Calculated properties

We ran DFT-PBEsol on a (111) CaTiO$_3$/CaZrO$_3$ perovskite SL (3/1 cation-plane sequence, zero-stress P21/c structure, pseudocubic axis convention a ≤ b ≤ c) (remark: the same calculation in r2SCAN+rVV10 missed its lab check) and found that its soft-mode frequency along a is 95 cm-1, its soft-mode frequency along b is 86 cm-1, its soft-mode frequency along c is 86 cm-1, its soft-mode share of the ionic permittivity along a is 0.21, its soft-mode share of the ionic permittivity along b is 0.15 and its soft-mode share of the ionic permittivity along c is 0.15.
We ran r2SCAN+rVV10 on a single Au atom adsorbed on Mo(110) at a biaxial strain of −3% and found that its distance to the nearest Mo atom (at the easiest hop's saddle) is 2.63 Å, its height above the clean surface's outermost atom (at the easiest hop's saddle) is 2.25 Å, its Bader charge (at the easiest hop's saddle) is -0.51 e and its magnitude of its Hirshfeld spin moment (at the easiest hop's saddle) is 0.00 μB.
When a shorted metal/ferroelectric/metal capacitor with a tetragonal PbTiO$_3$ (001) film (space group P4mm) between a SrO-ended SrRuO$_3$(001) bottom contact and an Ag(001) top contact (17 cation planes terminated by TiO$_2$, cubic perovskite SrRuO$_3$ and fcc Ag electrodes strained to the film, abrupt, single domain, P pointing away from the top electrode, planes numbered from the top electrode) is calculated with r2SCAN+rVV10 (remark: not checked against measurements; the top electrode is strained by up to 5.0%), the mean cation Bader charge in cation plane 7 is 2.31 e, the mean cation Bader charge in cation plane 8 is 1.43 e, the mean cation Bader charge in cation plane 9 is 2.31 e, the mean cation Bader charge in cation plane 10 is 1.43 e, the mean cation Bader charge in cation plane 11 is 2.31 e and the mean cation Bader charge in cation plane 12 is 1.43 e.
We ran HISS on interstitial H next to interstitial O in bixbyite In2O3 (space group Ia-3) (net spin 0 μB at charge +1 and 1 μB at charge 0, in a metastable form at charge +1) (remark: a lower electronic state was found; one charge is never the lowest (negative U); one vibration describes it poorly; the host also self-traps holes; such barriers missed their lab check, and real ones can be far lower) and found that its classical capture barrier from the configuration-coordinate curves (hole capture at charge 0) is 0.41 eV.
When an ordered monolayer of the phosphonic acid C6H7O3P (R-PO(OH)2 → RPO3H* + ½ H2, R = phenyl) on bare TiC(100) (3.06 molecules per nm², 2 per cell) is calculated with rev-vdW-DF2 (remark: this kind of calculation missed its lab check; such tilts were far too large), the mean tilt of the tails from the surface normal is 40.5 degrees.
When SiH$_3$ on the Si-terminated (112) surface of tetragonal MoSi$_2$ bearing 2.4 (CH$_3$)$_3$CN species per nm² (supercell area of 1.65 nm²) is calculated with r2SCAN+rVV10//rev-vdW-DF2 (remark: the same calculation in rev-vdW-DF2 missed its lab check on clean surfaces; the clean surface's cell may differ in width), the change in adsorption energy from the clean surface (positive if weaker) is 0.31 eV.
We ran DFT-PBEsol on Li and Ti co-doped wurtzite GaN (8.33% and 16.7% of cation sites, respectively) (0 GPa, one Ga$_{36}$Ti$_8$Li$_4$N$_{48}$ quasirandom supercell, spatially uniform +P to −P switching through P6_3/mmc) (remark: not checked against measurements) and found that its switching barrier is 264.5 meV per formula unit, its energy of the reversed state relative to the start, with the dopants left in place is -2.4 meV per formula unit and its spontaneous polarization (half the charge switched along c) is 131.0 μC/cm².
We ran harmonic transition-state theory on optB88-vdW//rev-vdW-DF2 on the reaction Al(EtCp)(CH3)2* → Al(CH3)2* + (EtCp)* on Al/Ru-terminated RuAl(110) (remark: the same calculation in rev-vdW-DF2 missed its lab check on barriers; an adsorbate's ring lies on the surface, and has nearly left its metal; further bonds break past the saddle) and found that its log10 of the forward rate constant in s⁻¹ (200 °C) is 12.5, its log10 of the forward rate constant in s⁻¹ (300 °C) is 12.8 and its log10 of the forward rate constant in s⁻¹ (400 °C) is 12.9.
When a tellurium-on-oxygen substitution (TeO) in α-Al$_2$O$_3$ (space group #167) (total spin moment of 0 μB in the +4 charge state and 1 μB in the +3 charge state) is calculated with hybrid DFT (HSE06) (remark: it has rearranged away from the named sites; one charge is never the lowest (negative U); an unsure charge correction; such energies were too low in their lab check), the vertical emission energy if radiative (electron capture at charge +4) is 3.12 eV, the vertical photoionization energy (electron release from charge +3) is 6.27 eV, the vertical emission energy if radiative (hole capture at charge +3) is 1.85 eV and the vertical photoionization energy (hole release from charge +4) is 4.99 eV.
When the etch step (*Ge)SiF3 + H2O(g) → *GeH + SiF3(OH)(g) (H2O breaking the last Si-Ge back bond) on Ge(111):H (1 H per top Ge) (cell area 1.25 nm²) is calculated with transition-state theory on r2SCAN+rVV10 (remark: this method missed its lab check on barriers), the log10 of the rate of crossing the barrier in s⁻¹ (from the gas at 1 Torr, per free site, 25 °C) is -15.2, the log10 of the rate of crossing the barrier in s⁻¹ (from the gas at 1 Torr, per free site, 250 °C) is -7.7, the log10 of the rate of crossing the barrier in s⁻¹ (from the gas at 1 Torr, per free site, 600 °C) is -3.5, the log10 of the rate constant of crossing the barrier in s⁻¹ (from the adsorbed state, 25 °C) is -9.0 and the log10 of the rate constant of crossing the barrier in s⁻¹ (from the adsorbed state, 250 °C) is -0.2.
We ran hybrid DFT (HSE06) on interstitial H (charge 0; as H on metal; nearest metals Zn at 1.8 Å, Zn at 1.8 Å, In at 3.6 Å, In at 3.6 Å and Zn at 3.6 Å) in amorphous oxide of In and Zn in the atomic ratio 1:1 (remark: not checked against measurements; a learned potential made the glass) and found that its energy relative to the mean of the two neighbouring charge states (positive if this form is never stable, counting only the hydride at -1) is 2.04 eV.
When B_C + H near the 4H-SiC/SiO$_2$ interface (polar faces) (distance from interface 1 3.8 Å, within 4H-SiC, (0001) Si-face in contact with SiO$_2$) is calculated with hybrid DFT (HSE06) (remark: one site in one model; shallow levels aren't counted; the passivant doesn't stay bonded at the defect), the stable charge with the Fermi level at the VBM of 4H-SiC is 0.00 e and the stable charge with the Fermi level at the CBM of 4H-SiC is -2 e.
We ran rev-vdW-DF2 on a WS$_2$ monolayer on a polar CuInP$_2$S$_6$ monolayer (2×2/1×1 interface, polar sheet strained to commensurability, its P toward WS$_2$, Cu-side contact) (remark: not checked against measurements; this method probably binds layers somewhat too strongly) and found that its interlayer binding energy is 17.92 meV/Å².
We ran DFT (r2SCAN) on AlP (F-43m) with O on 1.56% of the P sites (3.8×10²⁰ cm⁻³) (periodic array of neutral dopants, at the undoped r2SCAN lattice, site symmetry 3m, no spin-orbit coupling) (remark: not checked against measurements) and found that its calculated mean energy of the majority-spin impurity band in the gap (above the valence band edge) is 1.30 eV, its calculated bottom of the majority-spin impurity band in the gap (above the valence band edge) is 1.12 eV, its calculated top of the majority-spin impurity band in the gap (above the valence band edge) is 1.35 eV, its filling of the majority-spin impurity band in the gap is 100 %, its share on O of the majority-spin impurity band in the gap is 13 % and its share on O's neighbors of the majority-spin impurity band in the gap is 35 %.
When the band of the O-H stretch of weakly hydrogen-bonded OH bonded to Si (3 modes per cell) at the reacting site before the step O-H* + HfCl4 → O-HfCl3* + HCl on α-quartz SiO$_2$(10$\bar{1}$0) with 7.6 vicinal silanols per nm² (1.3 nm² surface cell) is calculated with DFT-PBEsol (remark: such values missed their lab check in r2SCAN+rVV10), the harmonic wavenumber (intensity-weighted mean) is 3410 cm-1.
When the loss of one H atom from adsorbed N2H4 to the Rh(211) surface, leaving NH2NH* and H*, at a CH2CHCH2 precoverage of 2.8 per nm² (1.07 nm² cell) is calculated with r2SCAN+rVV10//rev-vdW-DF2 (remark: the same calculation in rev-vdW-DF2 missed its lab check on clean surfaces' barriers; the layer rearranges into a higher form than its reference, and a lower one may exist; the slab's lower magnetic state isn't used), the reverse activation barrier from the separately adsorbed products is 1.06 eV.
We ran ωB97M-V/SMD//B3LYP-D4 on the third transition state in the aqueous cleavage of the V-O bond of VO(OH)2-OVO(OH)2 (a cluster model of V2O5) by H2O2 (keeping its O-O bond) (3 further explicit waters, etchant at 1 mol/L, a path on which the metal first binds the new group; at this point: H transfer) and found that its V-O Wiberg bond order (bond to the leaving group) is 0.77, its intrinsic atomic orbital charge on the central V is 1.46 e and its intrinsic atomic orbital charge on the leaving O is -0.76 e.
We ran r2SCAN on HSE06 geometries on Ta on Al's site in wurtzite AlN (space group P63mc) (charge +1, spin 1/2, about Cs symmetry, nucleus: Al with 4 N at 1.87 to 1.91 Å, 3.03 Å from the atom with the most spin) (remark: the isotropic part lacks core polarization) and found that its isotropic ²⁷Al hyperfine coupling a is 41.3 MHz and its axial ²⁷Al hyperfine coupling b (A∥ = a + 2b) is 1.16 MHz.
We ran r2SCAN+rVV10 with HSE06 band edges on a palladium interstitial defect ($\mathrm{Pd_{i}}$) in rhombohedral Bi$_2$Te$_3$ (space group #166) (remark: a lower state may be missing; a further charge may be stable; this method missed its lab check) and found that its only stable charge is 0.00 e.
When niobium hopping between interstitial positions in tetragonal Ta$_4$N$_5$ (space group #87) is calculated with DFT (r2SCAN) (remark: not checked against measurements), the migration barrier (along [001]) is 5.06 eV, the upper bound on the migration barrier (in all three dimensions) is 5.15 eV and the solution energy at the highest saddle (against bulk Nb) is 5.63 eV.
We ran DFT (r2SCAN) on cubic GaSb (space group #216) (pulled along [100] under a steady isostatic pressure of 4 GPa, otherwise free to deform, stress and strain zeroed after pressurization) and found that its volume change (at 15% tensile strain) is 6.1 %, its volume change (at 17.5% tensile strain) is 7.2 %, its volume change (at 20% tensile strain) is 8.4 %, its volume change (at 22.5% tensile strain) is 9.2 %, its volume change (at 25% tensile strain) is 10.0 % and its volume change (at 26.5% tensile strain) is 10.2 %.
When the reaction C(CH3)3* → H* + CH2C(CH3)2(g) (β-hydride elimination; the group's β H atom goes to a surface As atom that is two bonds from its site) at the two atoms of one dimer (As-C(CH3)3 and bare As) on otherwise clean AlAs(001)-c(4×4)β (central dimer of the block, 1.28 nm² surface cell) is calculated with RPBE//r2SCAN+rVV10 (remark: not checked against measurements), the reaction energy (to the separated products) is 0.31 eV, the reaction energy (to the adsorbed products, before desorption) is 0.49 eV and the desorption energy of the gaseous product is -0.17 eV.
We ran r2SCAN with HSE06 band edges on an iridium-on-gallium substitution (IrGa) in α-Ga$_2$O$_3$ and found that its zero phonon line (hole capture at charge 0) is 2.52 eV, its relaxation energy (hole capture at charge 0) is 0.81 eV, its mean phonon energy (hole capture at charge 0) is 73 meV, its lower bound on the Huang Rhys factor (hole capture at charge 0) is 11.0, its classical barrier to nonradiative capture (hole capture at charge 0) is 0.92 eV and its emission width at 300 K (hole capture at charge 0) is 0.61 eV.
When the close-packed step with a square microfacet (A-step) on the Ti termination of the (111) surface of cubic TiN (space group #225) (step one layer high on vicinal (112) (terraces 6.9 Å), unreconstructed, termination second lowest in PBEsol energy at midway chemical potentials, lowest-coordinated atom Ti with 3 neighbours, 0.33 more N atoms per period than bulk and terraces) is calculated with RPBE on rescaled PBEsol geometries (remark: the same calculation in r2SCAN+rVV10 missed its lab check; the unreconstructed terrace may be unstable against steps), the step formation energy per period (chemical potentials midway between the pure elements' limits) is -446 meV, the step formation energy per length (chemical potentials midway between the pure elements' limits) is -147.5 meV/Å, the step formation energy per period (Ti-rich, at pure Ti's chemical potential) is 65 meV and the step formation energy per period (N-rich, at pure N's chemical potential) is -958 meV.
We ran transition-state theory on r2SCAN+rVV10 with PBEsol's prefactor on Y/Pd(100) (single adatom) (remark: this method missed its lab check on barriers; the slab's magnetism may be an artefact; the prefactor is assumed, and may be tenfold off) and found that its rate per path of exchange with a surface atom (25 °C) is 0.00075 s⁻¹, its rate per path of exchange with a surface atom (100 °C) is 0.96 s⁻¹, its rate per path of exchange with a surface atom (250 °C) is 3400 s⁻¹ and its rate per path of exchange with a surface atom (400 °C) is 310000 s⁻¹.
When interstitial Ir in amorphous Nb$_2$O$_5$ (E$_F$ − E$_{VBM}$ = E$_g$/2) is calculated with DFT (r2SCAN) (remark: not checked against measurements; a learned potential made the glass), the most stable charge state is 3 e.
When a Zn atom (bonded to 4 O; 3.02 Å from the defect) at interstitial H (charge -1; as a hydroxyl; nearest metals Ga at 2.4 Å, Ga at 2.6 Å, Ga at 2.7 Å, Zn at 3.0 Å and Ga at 3.2 Å) in amorphous oxide of Ga and Zn in the atomic ratio 5:1 is calculated with LAK on r2SCAN geometries (remark: such values missed their lab check; a learned potential made the glass; metals trap two of the electrons), the quadrupole coupling C_Q of ⁶⁷Zn is 21.2 MHz.
We ran r2SCAN+rVV10 on the etch reaction GaF3(s) + Hdmae(g) → GaF2(dmae)(g) + HF(g) (dmae = 2-dimethylaminoethoxide) of solid GaF$_3$ (space group R-3c) and found that its overall reaction energy per atom removed is 1.83 eV.
We ran r2SCAN on r2SCAN+rVV10 geometries on a suspended 6-cation-layer-thick TiO$_2$ membrane cut parallel to the (101) plane of anatase (I41/amd) (bare 2×1 supercell of 39 Å² with 2 Gd substituting for Ti and 1 O vacancy, dopants in cation layer 2 from the surface) (remark: not checked against measurements) and found that its solution energy (taking up bixbyite Gd2O3 and giving off rutile TiO2) is 0.736 eV per Gd and its change on doping in the vacuum-level step (face near the dopants minus far face) is -0.49 eV.
We ran HISS on a missing nitrogen atom with 2 added hydrogen atoms near the GaN(0001)/Al$_2$O$_3$ interface (1.5 Å into the GaN from its (0001) gallium-face interface with Al$_2$O$_3$ (interface 1)) (remark: one site in one model; one charge is only metastable; the same calculation in HSE06 missed its lab check) and found that its transition level above valence band of GaN (-1/-2) is 4.44 eV.
We ran r2SCAN-D4//ωB97X-D3(BJ) on the gas-phase silylation Ni(tmeda)Cl2 + SiH4 → Ni(tmeda)(SiH3)Cl + HCl (tmeda: tetramethylethylenediamine) (remark: not checked against measurements) and found that its reaction enthalpy at 298 K is 109.7 kJ/mol.
We ran LAK on r2SCAN geometries on an In atom (bonded to 6 O at 2.08 to 2.43 Å) in amorphous In-Zn oxide (In:Zn = 2:1) (defect-free, quenched sample 4) (remark: such values missed their lab check, which had only other elements; a learned potential made the glass) and found that its quadrupole coupling C_Q of ¹¹⁵In is -272 MHz.